Within rev-vdW-DF2, a sheet of 3R-WS2 (R3m) (3 layers) is found to have a cleavage energy of 0.43 J/m².
Within SCAN, a sheet of HfSeTe (P3m1) (5 layers) (remark: doubtful: it includes the strain energy of another functional's geometry) is found to have a cleavage energy of 0.03 J/m².